Computed values

Crystal & Symmetry & System & Functional & Remark & Surface energy γ [J m-2] \\
\hline
(01-18)-oriented Hf2IrPdSnAs surface & R3m & - & DFT-r2SCAN & may be polar & 1.84 \\
(100)-oriented Hf3Co4Be7Si surface & Fm-3m & - & DFT-r2SCAN & - & 2.26 \\
(100)-oriented BeAl2SiN4 surface & I-4 & - & DFT-r2SCAN & - & 4.55 \\
(112)-oriented LaFe9Si4 surface & I4/mcm & - & DFT-r2SCAN & - & 1.97 \\
Co7NiSi16 & Fm-3m & (331) surface, no spin & DFT-r2SCAN & - & 1.89 \\
(10-1)-oriented AgBiMnTeO6 surface & P21 & - & DFT-r2SCAN & - & 0.73 \\
MgSiB2 & P42/mmc & (112) surface & DFT-r2SCAN & - & 1.14 \\
(1-11)-oriented Li7AlNb2O10 surface & P-1 & - & DFT-r2SCAN & - & 0.93 \\
Chevrel-phase MgMo3Se4 & P-1 & (100) surface & DFT-r2SCAN & may be polar & 0.57 \\
(001)-oriented Na4W11Si18 surface & P4/nmm & - & r²SCAN+rVV10 & - & 0.28 \\
(0001)-oriented PdTi8As4Te8 surface & R3m & - & DFT-r2SCAN & - & 0.05 \\
(13-41)-oriented ordered W0.875Mo0.125 surface & R-3m & - & DFT-r2SCAN & - & 3.81 \\
(101)-oriented ZrGa surface & Cmcm & - & DFT-r2SCAN & - & 1.74 \\
Cd11Zn4InPTe15 & Cm & (11-1) surface & DFT-r2SCAN & - & 0.28 \\
BaMg2N2 & P-3m1 & (0001) surface & DFT-r2SCAN & - & 0.67 \\
RhAs & Pnma & (101) surface & DFT-r2SCAN & - & 0.91 \\
LiBaP & P4/nmm & (001) surface & DFT-r2SCAN & - & 0.34 \\
(011)-oriented Cs30CdGe32 surface & P2 & - & DFT-r2SCAN & perhaps lowered by a distortion & 0.22 \\
(20-23)-oriented Ta4CN3 surface & P63/mmc & - & DFT-PBEsol & - & 3.09 \\
RhPdZnIn & F-43m & (110) surface & r²SCAN+rVV10 & - & 1.53 \\
(01-11)-oriented MgPt2Al2 surface & P-3m1 & - & DFT-r2SCAN & - & 1.19 \\
(10-2)-oriented Cd23PtSe24 surface & P-1 & - & DFT-r2SCAN & - & 0.42 \\
(331)-oriented fluorite-type CoSi2 surface & - & no spin & DFT-PBEsol & - & 1.93 \\
(10-17)-oriented Hf2W3Ru surface & R-3m & - & DFT-r2SCAN & - & 3.12 \\
(100)-oriented SrCN2 surface & I4/mcm & - & DFT-r2SCAN & - & 0.69 \\
(311)-oriented Cu2O3 surface & Fdd2 & - & r²SCAN+U+rVV10 & may be polar & 1.12 \\
(001)-oriented ThTiN2 surface & Pmmn & - & DFT-r2SCAN & - & 1.52 \\
(101)-oriented Be2InSi2N5 surface & C2 & - & DFT-r2SCAN & - & 2.23 \\
(100)-oriented CuV2O6 surface & Pbam & - & r²SCAN+U+rVV10 & - & 0.30 \\
(124)-oriented Mn3Fe9Si4 surface & Amm2 & - & DFT-r2SCAN & - & 1.78 \\
(110)-oriented ordered In0.5Al0.5Se surface & C2/c & - & r²SCAN+rVV10 & - & 0.12 \\
(010)-oriented PdIn14Ge6S28 surface & P1 & - & DFT-r2SCAN & perhaps lowered by a distortion & 0.32 \\